Calculated properties

SnGeSe4 [P-3m1] by DFT (r2SCAN) (remark: doubtful: it includes the strain energy of another functional's geometry) → E_f -0.23 eV/atom